Simulation summary

| Crystal | Symmetry | Case | Functional | Surface energy [J/m2] |
|---|---|---|---|---|
| Ca3CdSe4 | I4/mmm | (001) surface | r2SCAN+rVV10 | 0.54 |